Computed values

r²SCAN run on NaMg2InSe4 [Ama2] finished: volume = 28.2 Å³ per atom
PET-OMAD-S (machine-learned potential) run on intermetallic SrMgHfPt₂ [No. 119] (remark: without LO-TO splitting) finished: top optical phonon = 292 cm⁻¹
PBEsol+DMFT run on intermetallic VPt₇(100) [No. 139], 5.8 Å slab finished: largest lasting moment of a d shell in the paramagnet = 1.206 μB, largest instantaneous moment of a d shell = 2.224 μB, mass enhancement of the quasiparticles = 1.269
r²SCAN run on La2Au3Ga5 [P-4m2], neutral La-on-Ga antisite (site 1 of 4), 30-atom cell finished: mean outward shift of the defect site's first shell of neighbours = 0.118 Å, largest shift of a host atom = 0.264 Å
r²SCAN+D3(BJ)-ATM run on intermetallic BaSr [No. 194], K_{Ba} defect, on 1 of 18 sublattice sites finished: density of states within about 0.4 eV of the Fermi level = 1.437 states/eV per atom
HSE06+D3 run on LiCN₄H₂O [No. 2], two-dimensional crystal, 2L finished: ionization potential = 6.47 eV
r²SCAN run on intermetallic Rh₂ZnIn₂ [No. 127], neutral Zn_{In} defect, 30 atoms per supercell finished: density of states within about 0.4 eV of the Fermi level = 0.374 states/eV per atom
r²SCAN+D3(BJ) run on 1T-VSe₂ [No. 164], Zr_{V} defect, on 1 of 9 sublattice sites (remark: not the ground state; doubtful) finished: lattice constant a = 3.389 Å, lattice constant c = 6.115 Å, mean distance from the doped site to its 6 nearest neighbours = 2.619 Å, change in volume per atom = -0.324 %
r²SCAN+rVV10 run on rubidium chromium fluoride (Rb₃CrF₆) [No. 225] finished: largest spin moment on one atom = 2.539 μB
r²SCAN+rVV10 run on Cd4HgS4Se [Cm] finished: energy of formation = -0.70 eV per atom
GGA-PBEsol run on strontium nickel silicide (SrNiSi₂) [No. 11] finished: lattice constant a = 4.231 Å, lattice constant b = 4.005 Å, lattice constant c = 8.656 Å, density = 4.727 g/cm³, mean distance to the nearest neighbour = 2.521 Å, mean distance from Si to its 3 nearest neighbours = 2.377 Å
r²SCAN run on calcium lanthanum nitride (Ca₂LaN₂) [No. 166], (112̄0) slab, 3.7 Å slab finished: surface energy = 0.62 J/m²
optB88-vdW run on barium calcium tin oxide (Ba₄CaSn₃O₁₂) [No. 229] finished: density of states within about 0.4 eV of the Fermi level = 0.738 states/eV per atom
HSE06 run on gallium aluminum arsenide (Ga₆AlAs₇) [No. 146], neutral V_{As} defect (site 1 of 3), 42 atoms per supercell (remark: doubtful) finished: calculated widest gap near the Fermi level = 0.954 eV, net spin moment of the cell = 0.500 μB, largest spin moment on one atom = 0.049 μB
HSE06 run on intermetallic MnPt₆Ni₅(001) [No. 10], 19.4 Å slab (remark: doubtful: it includes the strain energy of another functional's geometry) finished: surface energy = 1.41 J/m²
HSE06 run on Cu3Au-type Pt₃In(111), 6.9 Å slab finished: density of states within about 0.2 eV of the Fermi level = 0.463 states/eV per atom